Simulation summary

Q: What does scalar-relativistic MP2 give for a two-atom system of uncharged Ti and Mn in free space (pair energy minus the sum of the isolated-atom energies, lowest state found) (remark: not checked against measurements; less sure, as one determinant describes the pair poorly; far from CCSD(T), as second order isn't enough)?
A: The pair potential V(r) at r = 1.3 Å is -1.810 eV, the pair potential V(r) at r = 1.4 Å is -6.017 eV, the pair potential V(r) at r = 1.6 Å is 2.672 eV and the pair potential V(r) at r = 1.8 Å is 1.965 eV.

Task: estimate the scalar-relativistic ωB97M-V result for a two-atom system of uncharged He and Tc in free space (pair energy minus the sum of the isolated-atom energies, lowest state found) (remark: not checked against measurements).
Answer: pair potential V(r) at r = 0.07 Å 10160.5 eV, pair potential V(r) at r = 0.1 Å 5924.7 eV, pair potential V(r) at r = 0.125 Å 4096.1 eV, pair potential V(r) at r = 0.15 Å 2967.0 eV, pair potential V(r) at r = 0.2 Å 1732.7 eV and pair potential V(r) at r = 0.25 Å 1125.3 eV